Computed values

Compound & Symmetry & System & Method & Remark & Result \\
\hline
gas-phase insertion of Ir(acac) into H2O to form IrH(acac)(OH) & - & acac: acetylacetonate & CCSD(T)//ωB97X-D3(BJ) & the same calculation in ωB97M-V missed its lab check on transition metals' reaction enthalpies & reaction enthalpy at 298 K -176.2 kJ/mol \\
Ir(111), with a quarter layer of O in fcc hollows (2×2) & - & etch step *Ir + *OH + HF(g) → *Ir-F + H2O(g) (HF turning OH into H2O; once the site has reacted with 1 HF), A = 1.02 nm² per surface cell & RPBE//r2SCAN+rVV10 & not checked against measurements; no saddle was found & overall barrier (largest rise from any state to a later one, desorption included) 0.64 eV \\
the gas-phase dissociative ionization e⁻ + Ge(allyl)Cl3 → Ge(allyl)Cl2 + Cl⁺ + 2 e⁻ & - & - & ωB97M-V//ωB97X-D3(BJ) & not checked against measurements & thermochemical threshold energy at 0 K 16.95 eV \\
amorphous HfO2 film surface with an areal OH density of 6.7/nm² & - & reaction [C4H9S]* + MoO2Cl2 → Cl* + [C4H9S]MoO2Cl at a full inhibitor layer of butanethiol (bound by BuSH + OH* → C4H9S* + H2O; 3.3 per nm²), less one molecule per cell,, slab cell with a surface area of 1.19 nm² & r2SCAN+rVV10 & not checked against measurements; from a constrained structure, not a true saddle; one patch of a glass that a learned potential made; the constraint may raise the top & transition-state energy (relative to the separated reactants) -0.83 eV; activation barrier (from the adsorbed state) 0.35 eV \\
argon–hafnium neutral-atom pair in isolation & - & lowest electronic state found, head-on collision, vs. center-of-mass energy & scalar-relativistic PBE0 & not checked against measurements & distance of closest approach (at 300 eV) 0.831 Å; distance of closest approach (at 1000 eV) 0.591 Å; distance of closest approach (at 3000 eV) 0.4204 Å \\
clean germanium (001) surface with a 2×1 reconstruction & - & reaction SiH3CH3(g) → SiH2CH3* + H* (dissociative adsorption) at the two atoms of one dimer (bare Ge and bare Ge), lateral cell area of 2.56 nm² & r2SCAN+rVV10 & this method missed its lab check on barriers & activation barrier (from the adsorbed state) 0.60 eV; transition-state energy (relative to the separated reactants) 0.09 eV; reverse barrier 1.71 eV; overall barrier (largest rise from any state to a later one) 0.60 eV \\
amorphous In-Ga-Zn oxide (In:Ga:Zn = 3:1:1) & - & Ga atom (bonded to 5 O; to 4 O without the defect; 3.80 Å from the defect) at an O vacancy (charge +2; the missing O was bonded to 2 In and 1 Zn; nearest metals In at 2.6 Å, In at 2.6 Å, Zn at 2.9 Å, Ga at 3.1 Å and In at 3.5 Å) & LAK on r2SCAN geometries & such values missed their lab check; a learned potential made the glass; includes a lasting rearrangement of the glass & quadrupole coupling C_Q of ⁷¹Ga 16.3 MHz \\
NbPS & Immm, #71 & r2SCAN-optimized geometry with lattice parameters a < b < c & r2SCAN & - & mean Fermi velocity 3.44 ×10⁵ m/s \\
H-terminated Si(111) (one H per surface Si atom) & - & etch step (*Si)Si(OH)3 + H2O(g) + H2O(g) → *SiH + H2O(g) + Si(OH)4(g) (H2O breaking the last Si-Si back bond, with a second H2O as the proton's relay; once the site has reacted with 2 H2O), 1.15 nm² slab model & HSE06-D3(BJ)//r2SCAN+rVV10 with a ωB97M-V cluster correction & r2SCAN+rVV10 missed its lab check on barriers; may include the relief of strain in an etched pit & reverse barrier (from an intermediate) 2.59 eV \\
β-Si3N4(0001) with 6.0 F and 6.0 NH per nm² & - & etch step (*N)2(*NH)SiF + CH3F(g) → (*N)2SiF2 + *NH(CH3) (CH3F breaking the Si-N back bond (to *NH)), 1.50 nm² cell & HSE06-D3(BJ)//r2SCAN+rVV10 & one edge is a state of the slab's back & computed gap of the thin slab with its surface states (before the step) 4.98 eV; highest occupied level of the slab (before the step, relative to vacuum) -6.93 eV; lowest unoccupied level of the slab (before the step, relative to vacuum) -1.95 eV; computed gap of the thin slab with its surface states (with the products adsorbed) 4.97 eV \\
gaseous TiCpF2⁺ & - & singlet, cation of: (cyclopentadienyl)difluorotitanium & ωB97X-D3(BJ) & - & shortest Ti-C distance (center to ligand) 2.267 Å; longest Ti-C distance (center to ligand) 2.315 Å; Ti-F distance (center to ligand) 1.734 Å; Cp-Ti-F angle 122 degrees; F-Ti-F angle 117 degrees \\
interstitial Ni inside the layer in free-standing monolayer 2H-WS2 & - & - & dielectric-dependent range-separated hybrid r2SCAN & the same atoms are lower as another defect; such values missed their lab check & transition level above valence band (+1/0) 0.59 eV; transition level below conduction band (+1/0) 2.33 eV; transition level relative to the vacuum level (+1/0) -5.84 eV \\
4H-SiC & P63mc & interstitial Na, 4H polytype, charge +1, no free-carrier scattering, 1e20 defects/cm³, averaged over directions & r2SCAN + T-matrix and Boltzmann transport & this method missed its lab check on dopants that give free carriers; the defect's scattering is probably a little low & lattice thermal conductivity at 300 K (free paths limited by boundaries to 20 nm) 25.1 W/(m K); lattice thermal conductivity at 300 K (free paths limited by boundaries to 100 nm) 60.0 W/(m K); lattice thermal conductivity at 300 K (free paths limited by boundaries to 1000 nm) 141 W/(m K) \\
wurtzite AlN & P63mc & Co on Al's site, charge -1, 3 unpaired electrons & r2SCAN + T-matrix & not checked against measurements; the defect's scattering is probably a little low; a weak resonance can come from the cell's size; leaves out scattering by the defect's spin or reorientation & resonant phonon-scattering frequency 4.9 THz \\
iridium ditelluride (IrTe2) & P-3m1, #164 & r2SCAN lattice parameters and atomic positions & PBEsol + Boltzmann transport with a constant mean free path & the same calculation in r2SCAN missed its lab check; without dispersion, so weakly bound layers or chains may lie too far apart; the mean Hall coefficient's sign depends on the scattering that is assumed & ordinary weak-field Hall coefficient at 295 K (negative if electron-like) (field along a) 1.93 ×10⁻¹⁰ m³/C; ordinary weak-field Hall coefficient at 295 K (negative if electron-like) (field along c) 3.62 ×10⁻¹⁰ m³/C; ordinary weak-field Hall coefficient at 295 K (negative if electron-like) (averaged over directions) 2.49 ×10⁻¹⁰ m³/C \\
one H2 molecule on free-standing monolayer h-BN with a divacancy & - & - & r2SCAN+rVV10 & r2SCAN+rVV10 missed its lab check on the few such cases measured; the molecule can also react with the sheet & adsorption energy (in its physisorption well, negative if bound) -0.058 eV \\